DFT results

- PtRuTiSi2 (space group I-4m2): DFT-PBE ρ_0λ along c 9.130 10⁻¹⁶ Ω m²
- 6R-TaSe2 (space group R3m), started as R3m (form 2): PBE+D3(BJ) ρ_0λ along c 58.05 10⁻¹⁶ Ω m², energy relative to the 2H phase -6.56 meV atom⁻¹